DFT results

When W₃Ta₂ZrC₆ (Cm) (under uniaxial strain of -1.6% in the [010] direction) is calculated with DFT-PBE, the longest center-to-vertex distance in the C coordination polyhedron is 2.385 Å and the mean transverse strain ε_trans is 0.502 %.